DFT results

[r2SCAN meta-GGA] Co2PrP2 [I4/mmm]: density = 6.91 g/cm³, energy above competing phases = 1 meV/atom, states at Fermi level = 0.47 per eV per atom
[r2SCAN+rVV10] SiC6P2H18Cl4 [P21/c], (11-2) surface: surface energy = 0.15 J/m2